Q: What does HSE06 on r²SCAN geometries give for an Co atom inserted into amorphous Nb2O5 (charge +1, Fermi level at mid-gap, mean over cells' lowest sites) (remark: not checked against measurements; a learned potential made the glass; charge or spin leaves the guest in some cells; an electronic state is unsure)?
A: The solution energy (against a free Co atom) is -4.39 eV.

Task: estimate the DFT-r2SCAN result for a substitutional Ca impurity at the Ta site in tantalum nitride [P-62m] (the lowest of the inequivalent sites, rich limits set by the pure elements or spontaneous vacancies, ignoring other compounds) (remark: not checked against measurements; may not be converged with the cell's size).
Answer: solution energy (Ta-rich, Ca from bulk Ca) 0.52 eV and solution energy (N-rich, Ca from bulk Ca) -2.18 eV

Task: estimate the DFT-r2SCAN result for Ge on Pt's site in PtAl2 [Fm-3m] (remark: not checked against measurements).
Answer: solution energy (against bulk Ge and bulk Pt) 2.06 eV

Task: estimate the r²SCAN+rVV10 on rescaled r²SCAN geometries result for one He atom captured by the Si monovacancy in pentatitanium trisilicide [P63/mcm] (He next to 2 Ti, including the vacancy's formation, He taken from He gas, removed Si referred to the pure element) (remark: not checked against measurements).
Answer: solution energy (without zero-point energy) 5.47 eV and solution energy (with zero-point energy from r2SCAN) 5.55 eV

Task: estimate the DFT-r2SCAN result for interstitial Au in Ti3SiC2 [P63/mmc] (remark: not checked against measurements).
Answer: solution energy (against bulk Au) 1.33 eV

Task: estimate the optB86b-vdW on r²SCAN geometries result for the Mg interstitial in zirconium nitride [Fm-3m] (remark: not checked against measurements).
Answer: solution energy (against bulk Mg) 8.41 eV

Task: estimate the RPBE on r²SCAN geometries result for a substitutional W impurity at the Al site in ScAl [Pm-3m] (remark: not checked against measurements).
Answer: solution energy (against bulk W and bulk Al) 0.55 eV

Task: estimate the r²SCAN on r²SCAN+rVV10 geometries result for one HF molecule in a-SiOₓ (x = 1.75, Si40O70 model) (at one cell's lowest site, centred 2.61 Å from the nearest atom of the undisturbed glass, closest contact H to O 1.67 Å) (remark: not checked against measurements; the glass is a bond-switching model).
Answer: solution energy (from the free gas, negative if bound) -0.52 eV

Task: estimate the PBEsol on r²SCAN geometries result for a substitutional Sb impurity at the Si site in dinickel silicide [Pnma] (rich limits set by the pure elements or spontaneous vacancies, ignoring other compounds) (remark: not checked against measurements).
Answer: solution energy (Ni-rich, Sb from bulk Sb) 0.33 eV and solution energy (Si-rich, Sb from bulk Sb) 2.20 eV

Task: estimate the RPBE on r²SCAN geometries result for a substitutional Re impurity at the Hf site in hafnium diboride [P6/mmm] (rich limits set by the pure elements or spontaneous vacancies, ignoring other compounds) (remark: not checked against measurements; may not be converged with the cell's size).
Answer: solution energy (Hf-rich, Re from bulk Re) 3.89 eV and solution energy (B-rich, Re from bulk Re) 0.96 eV

Q: What does RPBE on r²SCAN geometries give for a substitutional Ca impurity at the Nb site in niobium nitride [P-6m2] (rich limits set by the pure elements or spontaneous vacancies, ignoring other compounds) (remark: not checked against measurements; a structure wasn't relaxed in its final electronic state)?
A: The solution energy (Nb-rich, Ca from bulk Ca) is 2.59 eV and the solution energy (N-rich, Ca from bulk Ca) is 0.68 eV.

Q: What does DFT-r2SCAN give for a substitutional Hf impurity at the Ta site in tantalum disilicide [P6222] (rich limits set by the pure elements or spontaneous vacancies, ignoring other compounds) (remark: not checked against measurements)?
A: The solution energy (Ta-rich, Hf from bulk Hf) is -0.05 eV and the solution energy (Si-rich, Hf from bulk Hf) is -1.43 eV.

Q: What does RPBE on r²SCAN geometries give for a substitutional Zr impurity at the Al site in niobium trialuminide [I4/mmm] (the lowest of the inequivalent sites) (remark: not checked against measurements)?
A: The solution energy (against bulk Zr and bulk Al) is 0.86 eV.

Q: What does PBEsol on r²SCAN geometries give for a Mn substitutional in niobium [Im-3m] (remark: not checked against measurements)?
A: The solution energy (against bulk Mn) is 0.34 eV.

Task: estimate the optB86b-vdW on r²SCAN geometries result for a substitutional W impurity at the Si site in iridium monosilicide [Pnma] (rich limits set by the pure elements or spontaneous vacancies, ignoring other compounds) (remark: not checked against measurements).
Answer: solution energy (Ir-rich, W from bulk W) 1.02 eV and solution energy (Si-rich, W from bulk W) 2.31 eV

Q: What does DFT-r2SCAN give for a substitutional Rh impurity at the N site in TiTaN2 [I41/amd] (an ordered alloy) (remark: not checked against measurements)?
A: The solution energy (against bulk Rh and N2) is 5.83 eV.

Q: What does optB86b-vdW on r²SCAN geometries give for a substitutional Re impurity at the vanadium site in vanadium aluminum carbide [P63/mmc] (remark: not checked against measurements)?
A: The solution energy (against bulk Re and bulk V) is 0.94 eV.

Task: estimate the r²SCAN on rescaled RPBE geometries result for interstitial B in Fe [Im-3m] (ferromagnetic, most stable site, B next to 6 Fe, B taken from α-rhombohedral B) (remark: the same calculation in RPBE missed its lab check on heats of solution; this functional tends to overestimate metals' moments).
Answer: solution energy (without zero-point energy) 0.71 eV

Task: estimate the DFT-r2SCAN result for one S atom captured by the Co monovacancy in cobalt monosilicide [P213] (S next to 3 Co and 5 Si, including the vacancy's formation, S taken from H2S with release of H2, removed Co referred to the pure element) (remark: not checked against measurements).
Answer: solution energy (without zero-point energy) 5.32 eV and solution energy (with zero-point energy) 5.24 eV

Task: estimate the RPBE on r²SCAN geometries result for a substitutional Rh impurity at the B site in titanium diboride [P6/mmm] (remark: not checked against measurements; may not be converged with the cell's size).
Answer: solution energy (against bulk Rh and bulk B) 5.61 eV

Q: What does optB86b-vdW on r²SCAN geometries give for a substitutional Pt impurity at the Al site in Ni2Al3 [P-3m1] (the lowest of the inequivalent sites) (remark: not checked against measurements)?
A: The solution energy (against bulk Pt and bulk Al) is 0.50 eV.

Q: What does DFT-r2SCAN give for the Mg interstitial in tantalum diboride [P6/mmm] (remark: not checked against measurements; the ideal crystal is unstable in this method; it pushes an atom of B off its site)?
A: The solution energy (against bulk Mg) is 9.70 eV.

Task: estimate the RPBE on r²SCAN geometries result for a substitutional Al impurity at the C site in hafnium carbide [Fm-3m] (remark: not checked against measurements).
Answer: solution energy (against bulk Al and diamond) 4.83 eV

Q: What does PBEsol on r²SCAN geometries give for a substitutional Ni impurity at the Si site in zirconium disilicide [Cmcm] (the lowest of the inequivalent sites) (remark: not checked against measurements)?
A: The solution energy (against bulk Ni and bulk Si) is 0.07 eV.

Q: What does RPBE on rescaled r²SCAN geometries give for one B atom captured by the Nb monovacancy in niobium disilicide [P6222] (B next to 4 Si, including the vacancy's formation, B taken from α-rhombohedral B, removed Nb referred to the pure element) (remark: not checked against measurements)?
A: The solution energy (without zero-point energy) is 4.08 eV.

Task: estimate the DFT-r2SCAN result for a substitutional Bi impurity at the N site in Nb4N3 [I4/mmm] (the lowest of the inequivalent sites, rich limits set by the pure elements or spontaneous vacancies, ignoring other compounds) (remark: not checked against measurements).
Answer: solution energy (Nb-rich, Bi from bulk Bi) 8.68 eV and solution energy (N-rich, Bi from bulk Bi) 10.86 eV

Q: What does PBEsol on r²SCAN geometries give for a substitutional Ga impurity at the Zr site in zirconium diboride [P6/mmm] (rich limits set by the pure elements or spontaneous vacancies, ignoring other compounds) (remark: not checked against measurements; may not be converged with the cell's size)?
A: The solution energy (Zr-rich, Ga from bulk Ga) is 5.16 eV and the solution energy (B-rich, Ga from bulk Ga) is 1.92 eV.

Task: estimate the RPBE on r²SCAN geometries result for an Cu atom inserted into amorphous TaC (relaxed from the largest voids, mean over sites) (remark: not checked against measurements; a learned potential made the glass; an estimate, as the glass settled further at some sites; the glass settled further at some sites).
Answer: solution energy (against bulk Cu) 0.05 eV

Task: estimate the RPBE on rescaled r²SCAN geometries result for one Cl atom captured by the W monovacancy in tungsten carbide [P-6m2] (Cl next to 5 W and 5 C, host C displaced off the lattice sites, including the vacancy's formation, Cl taken from HCl with release of H2, removed W referred to the pure element) (remark: not checked against measurements).
Answer: solution energy (without zero-point energy) 9.48 eV and solution energy (with zero-point energy from r2SCAN) 9.50 eV

Q: What does r²SCAN+rVV10 give for one N2 molecule in a-SiOₓ (x = 1.5, Si44O66 model) (at one cell's lowest site, centred 3.29 Å from the nearest atom of the undisturbed glass, closest contact N to O 3.18 Å) (remark: not checked against measurements; the glass is a bond-switching model)?
A: The solution energy (from the free gas, negative if bound) is -0.33 eV and the zero-point correction to the solution energy is 0.02 eV.

Q: What does DFT-r2SCAN give for the Br–vacancy complex in platinum [Fm-3m] (Br next to 12 Pt, including the vacancy's formation, Br taken from Br2 gas) (remark: not checked against measurements; run without spin, though r2SCAN would give the crystal moments)?
A: The solution energy (without zero-point energy) is 2.85 eV and the solution energy (with zero-point energy) is 2.87 eV.

Task: estimate the optB86b-vdW on r²SCAN geometries result for the Mg interstitial in titanium monosilicide [Pnma] (remark: not checked against measurements; it pushes an atom of Si off its site).
Answer: solution energy (against bulk Mg) 5.42 eV